DFT results

rock-salt strontium selenide [Fm-3m] was studied in DFT-HSE06, where its calculated band gap equals 3.06 eV. Experiment gives it an optical gap of 3.73 eV (NaCl type, 300 K, absorption edge).
Within DFT-HSE06, TiSc2O5 [Cmcm] is found to have a calculated band gap of 4.92 eV.
Within DFT-HSE06, Al11O15N [Cm] is found to have a calculated band gap of 5.55 eV.
Within DFT-HSE06, Sr2AuPb2 [C2/m] is found to have a calculated band gap of 0.00 eV.